Computed values

According to r2SCAN+rVV10, the band of the O-H stretch of weakly hydrogen-bonded OH bonded to Si (one mode per cell) at the reacting site before the step O-H* + O-Ru(C5H5)* → (O)2Ru* + CpH (earlier: RuCp2 binds at O-H and loses Cp as CpH) on amorphous SiO2 with 4.1 OH/nm² (computational cell 1.5 nm² in area) (remark: one small patch, and a learned potential made the glass) has a mean length of the bonds involved in the stretch of 0.965 Å, an axial component of the bond's Cartesian interatomic force constant of 48.1 eV/Å² and a H···O hydrogen bond distance of 2.27 Å. At the HSE06 ΔSCF on r2SCAN+rVV10 geometries level, a W atom (in F5W; bonded to 5 F, and to As of the surface) of the adsorbed product of the step WF6 → WF5* + F* on clean (110) surface of GaAs (surface coverage 0.74 nm⁻²) (remark: not checked against measurements; the product may have lower forms; less sure, as electrons probably drifted into a level that the hole pulls down; less sure for a transition metal in a compound) shows a ΔEB(W 4f7/2) relative to W bound to 6 F in WF6(g) of -5.73 eV. According to r2SCAN+rVV10//rev-vdW-DF2, the decomposition of the BF adsorbate to B and F adatoms on iridium (100) (remark: not checked against measurements) has a reaction energy for separately adsorbed reactants and products of 1.08 eV. According to optB88-vdW//rev-vdW-DF2, the reaction SiI2OCH(CH3)2* → SiIOCH(CH3)2* + I* on Si-terminated C49-TiSi2(021) (axes a < c < b) (remark: not checked against measurements) has a reaction energy for separately adsorbed reactants and products of -0.62 eV. At the HISS level, nitrogen substituting for oxygen near the interface of amorphous Al2O3 on amorphous InGa3Zn2O8 (0.2 Å into the amorphous InGa3Zn2O8 from interface 1, at a site bonded to 1 Al + 1 Ga + 1 Zn, Fermi level at the VBM of amorphous InGa3Zn2O8, against N2 molecules and O2 molecules) (remark: one site in one model; not converged with the cell's size; not checked against measurements) shows a defect formation energy in charge state +1 of 2.11 eV. At the PBEsol ΔSCF on HSE06 geometries level, an O atom (bonded to 2 Si at 1.64 to 1.65 Å with an angle of 157°; 3.5 Å from the defect's centre; 1.8 Å into the amorphous SiO2 from the interface) at a Ge dangling bond (backed by two Ge and one Si) (charge 0; spin moment 1 μB; 0.5 Å into the Si0.25Ge0.75 from the interface) in a stack of SiO2 on relaxed Si0.25Ge0.75(001) (remark: atoms' shifts narrowly missed their lab check; one small model of the interface; the alloy is an ordered stand-in) shows an O 1s initial-state shift with respect to the average binding energy in the interior of the amorphous SiO2 without the defect of 0.20 eV and an O 1s binding energy shift arising from final-state effects, relative to the average line inside the amorphous SiO2 in the absence of the defect of -0.72 eV. According to r2SCAN+rVV10, hydroxylated α-Al2O3(1-102), with 4.1 terminal OH and 4.1 bridging OH per nm², after adsorbing 0.8 HF per nm² (periodic surface cell, 1.22 nm² in area) (remark: the starting surface has a lower form) has an average Bader charge, before surface modification, on surface O atoms that receive 1 added H of -1.40 e and an average Bader charge on surface O atoms with 1 added H, after surface modification of -1.36 e. According to PBE0-D3(BJ)//ωB97X-D3(BJ), the reactant complex of the gas-phase reaction Hf(CH3O)(MeCp)2(CH3) + Si(O)(OSiH3)2 → Hf(OSi(OSiH3)2(cyclo[C(CH3)CHCHCHCH]))(CH3O)(MeCp)(CH3) (singlet; second reactant: a molecular model of a silanone, which is an Si=O; surface modeled: silica) (remark: not checked against measurements) has an enthalpy relative to the separated reactants at 298 K of -33.0 kJ mol⁻¹. At the ωB97X-D3(BJ) level, the metathesis reaction Ir(CH3)3F3 + Al(CH3)3 → Ir(CH3)4F2 + Al(CH3)2F in the gas phase shows a transition-state entropy at 298 K and 1 bar (relative to the separated reactants, doublet path) of -206.1 J/(mol K) and a zero-point contribution to the transition-state enthalpy (relative to the separated reactants, doublet path) of 8.4 kJ/mol. According to rev-vdW-DF2//r2SCAN+rVV10, the reaction Cu* + dmpe(g) → Cu(dmpe)* (dmpe = 1,2-bis(dimethylphosphino)ethane) at a top Cu atom (originally bonded to 4 Cl) on (001) CuCl2 surface (periodic surface cell, 1.67 nm² in area) (remark: not checked against measurements; a lower magnetic state may exist; a state may be metastable; its electronic state is in doubt) has an energy of reaction for ligand uptake of -2.05 eV. According to PBEsol, N diffusion along the Σ3(112)[1-10] symmetric tilt GB in bcc Ta (remark: the same calculation in r2SCAN missed its lab check) has an energy penalty for substitutional occupancy by N relative to its most stable state there of 2.90 eV and a relative energy of interstitial N, referenced to the most stable N state there of 0.00 eV. At the ωB97X-D3(BJ) level, the pre-reactive complex in the gas-phase reaction of VCl4 with CH3CH(CH3)OH forming V(CH3CH(CH3)O)Cl3 and HCl (multiplicity = 2) shows a ΔS(298 K, 1 bar) relative to separated reactants of -163.2 J/(mol K), a q_Hirshfeld (first reactant fragment) of -0.24 e and a sum of atomic spin populations over the first reactant of 0.99. At the ωB97M-V//r2SCAN+rVV10 level, the etch reaction NiCl2(s) + 2 NH3(g) → Ni(NH2)2(g) + 2 HCl(g) of NiCl2 bulk phase (R-3m) (remark: only r2SCAN+rVV10 has a lab check's verdict; another spin state is close in energy) shows an overall ΔE per removed atom of 4.75 eV. According to HSE06-D3(BJ)//r2SCAN+rVV10, the etch step (*N)2(*NH)Si(NH2) + HF(g) + H2O(g) → (*N)2(*NH)SiF + H2O(g) + NH3(g) (HF replacing NH2, with H2O as the proton's relay) on amorphous Si3N4 functionalized with NH2 (4.3/nm²) and NH (4.3/nm²) (Si site with initial Si-N bond lengths of 1.71, 1.71, 1.81 and 1.85 Å, cleavage of the 1.71 Å bond, 1.16 nm² surface cell) (remark: one patch of a glass that a learned potential made; one site of one small amorphous model; the surface is metastable, as it has a lower form) has a theoretical thin-slab bandgap (before the etch step, surface states included) of 4.34 eV, a highest occupied orbital energy of the initial slab on the absolute vacuum scale of -5.17 eV and a slab LUMO energy vs. vacuum before the reaction step of -0.83 eV. According to PBE0-D3(BJ)/SMD//B3LYP-D4 with 12 explicit outer waters, the binding of neutral C6H13NO4 to [Zr(OH)4(H2O)2] in water yielding [Zr(C6H10NO4)(OH)(H2O)2] and 3 H2O (ligand, in any protonation state: bicinate) (remark: not checked against measurements, and ωB97M-V/SMD's mean absolute error on binding constants is 2.5 log units) has a log K value for the reaction at 25 °C of 9.3. At the RPBE//rev-vdW-DF2 level, the reaction (CH3)2NNH2* → N(CH3)2* + NH2* on Ru(0001) precovered with 5.9 CH3 per nm² (1.02 nm² cell) shows a TS energy shift, covered minus clean surface, gas-referenced of 1.23 eV. According to DD-r2SCAN, substitutional B on the C site complexed with substitutional As on the Si site in 4H-silicon carbide (P6_3mc, #186) (on the quasi-cubic site of C and the quasi-cubic site of Si, net spin 1 μB at charge +1 and 0 μB at charge 0) has a transition level ε(+1/0) measured from the VBM of 0.23 eV and a transition level ε(+1/0) measured down from the CBM of 3.27 eV. At the LAK on r2SCAN geometries level, an In atom (bonded to 5 O at 2.06 to 2.25 Å) in amorphous In-Ga-O with In:Ga = 2:1 (pristine structure from quench run 8) (remark: such values missed their lab check, which had only other elements; a learned potential made the glass) shows a ¹¹⁵In NQCC (C_Q) of 214 MHz. At the r2SCAN+rVV10//rev-vdW-DF2 level, AlCl3(ads) → AlCl2(ads) + Cl(ads) on Al/Cu-terminated θ-CuAl2(101) (remark: this method puts whole depositions too far uphill) shows a reaction energy for separately adsorbed reactants and products of 0.01 eV. According to optB88-vdW//rev-vdW-DF2, the reaction Ta(CH3O)5(NH3)* → Ta(CH3O)5(NH2)* + H* on N-terminated ε-TaN(10-11) (remark: the same calculation in rev-vdW-DF2 missed its lab check; the barrier may be too low, as DFT didn't follow the whole path) has an activation energy (Ea) relative to the adsorbed reactant state of 1.17 eV. At the r2SCAN molecular dynamics level, the recoil ejection of O from the surface of adsorbate-free ZnO(10-10) (wurtzite) (one trajectory with 8.016 eV imparted along the outward normal to O lying 0.99 Å below the uppermost atom and held to the surface by 4 O-Zn bonds, 1.34 nm² surface cell at 0 K) shows a magnetic moment from the spin density inside the O's atomic spheres at a simulation time of 5.56 fs of 0.00 μB, a magnetic moment from the spin density inside the O's atomic spheres at a simulation time of 11.4 fs of 0.00 μB, a magnetic moment from the spin density inside the O's atomic spheres at a simulation time of 16.59 fs of 0.00 μB, a magnetic moment from the spin density inside the O's atomic spheres at a simulation time of 23.8 fs of 0.36 μB, a magnetic moment from the spin density inside the O's atomic spheres at a simulation time of 33.14 fs of 1.09 μB and a magnetic moment from the spin density inside the O's atomic spheres at a simulation time of 42.72 fs of 1.23 μB. At the HSE06 ΔSCF on r2SCAN geometries level, an O atom (neighbours Ga at 1.85 Å (which has 5 O), Ga at 1.97 Å (5 O), Zn at 2.00 Å (5 O)) in amorphous Ga-Zn oxide (Ga:Zn = 1:1) (defect-free, quenched sample 5) (remark: not checked against measurements; a learned potential made the glass) shows an O 1s BE shift vs. mean O BE of the defect-free film of -0.78 eV. At the rev-vdW-DF2 level, monolayer MoTe2 with an adsorbed Al_4 cluster (not reacted with the substrate) (remark: the same calculation in r2SCAN+rVV10 missed its lab check) shows an energy of the non-flat (heaped or upright) geometry referenced to the flat-lying geometry of 0.64 eV. At the r2SCAN level, a Zn atom (bonded to 4 O; 3.16 Å from the defect) at an O vacancy holding two H (charge 0; as two H on metals; the missing O was bonded to 2 In and 1 Ga; nearest metals Ga at 2.0 Å, In at 2.0 Å, In at 2.2 Å, Ga at 3.2 Å and Ga at 3.4 Å) in non-crystalline In–Ga–Zn oxide with [In]:[Ga]:[Zn] = 3:2:1 (remark: not checked against measurements; a learned potential made the glass; with the core hole its sign may differ) shows an initial-state contribution to the Zn 1s binding energy shift from the average over Zn atoms in the defect-free film of 0.06 eV and an initial-state contribution to the Zn 1s binding energy shift, referenced to the same atom with no defect present of -0.09 eV. According to PBE0-D3(BJ)//ωB97X-D3(BJ), the gas-phase dissociative ionization e⁻ + Ti(NHtBu)(OMe)3 → Ti(OMe)3 + NHtBu⁺ (rearranged) + 2 e⁻ (remark: not checked against measurements) has a thermodynamic threshold energy at 0 K of 8.11 eV. At the RPBE on r2SCAN geometries level, Be diffusion by exchange with a vacancy in NbC (niobium carbide) (Fm-3m, #225) (on the Nb sublattice, in a pair with one Nb vacancy) (remark: not checked against measurements; the ideal crystal is unstable in this method) shows a vacancy–solute binding energy, positive for attraction of -0.16 eV. According to r2SCAN, Ni at the coincidence interface of Ir(111) with O-terminated α-quartz SiO2(0001) (substituting on the most open Ir site, one solute atom per 0.83 nm², matched at 13:4 surface cells, rotated by 13.9°, SiO2 strained by -0.4% and -0.4%) (remark: not checked against measurements; an idealized interface, with no sites tried inside the SiO2; the partner has distorted; may depend strongly on the coverage) has a segregation energy relative to a substitutional site in bulk Ir (negative = favorable segregation) of -0.62 eV. At the r2SCAN with semicore states level, an O atom (bonded to 4 In at 2.09 to 2.33 Å) in amorphous In-Ga-O with In:Ga = 3:1 (pristine structure from quench run 7) (remark: such values missed their lab check; a learned potential made the glass) shows a ¹⁷O C_Q of -2.28 MHz. According to r2SCAN-D4/SMD//B3LYP-D4, the SiF3-H + ClO⁻ reaction (Si–H oxidation in water) (3 additional explicit water molecules, 1 M etchant, stepwise oxidation) (remark: this method missed its lab check; only the oxidant's O transfer was searched, and its Cl transfer may be much faster) has a free energy of activation ΔG_act (25 °C, max. rise from reactants or any prior minimum, even off-path) of 28.3 kJ mol⁻¹ and a log10(k_Eyring/s⁻¹) per bond at 25 °C with 1 mol/L etchant of 7.8. According to r2SCAN, substitutional Sr on the Hf site complexed with substitutional La on the Zr site in HfZrO4 (HZO) (Pc, #7) (ordered alloy, lowest-energy configuration for each charge state) (remark: the pair may not be bound; not checked against measurements) has a relaxation volume in charge state -3 with the Fermi level at the valence band maximum of 30.3 Å3, a defect relaxation volume in charge state -3 at EF = E_CBM of 24.1 Å3, a biaxial strain coefficient of the formation energy ((001) plane, tensile strain positive) in charge state -3, Fermi energy at the valence-band maximum of -489 meV/% and a slope of defect formation energy vs. tensile strain, uniaxial stress along [100], charge -3, Fermi level at the valence band edge of -79 meV/%. At the r2SCAN level, a W interstitial defect in m-hafnium oxide (spin state with total moment 0 μB for defect charge +4 and 1 μB for defect charge +3) (remark: the spin is unsure; a lower electronic state was found; such barriers missed their lab check, and real ones can be far lower) shows a Marcus barrier for conduction-band electron capture by the +4 charge state of 1.10 eV. At the r2SCAN (VASP) level, Ca_Al at the ISF on the (111) plane in AlN (aluminum nitride) (F-43m, #216) (in the q = -1 charge state) shows a calcium Bader net charge at the nearest site to the fault plane of 1.4 e, a closest calcium–nitrogen contact at the position nearest the plane of the fault of 2.192 Å, an off-center displacement of Ca at the site closest to the fault plane of 0.04 Å, a Bader charge of Ca far from the fault of 1.4 e, a shortest nearest-neighbour distance d(Ca–N) at a site remote from the fault of 2.192 Å and a Ca off-site displacement (far from the fault plane) of 0.01 Å.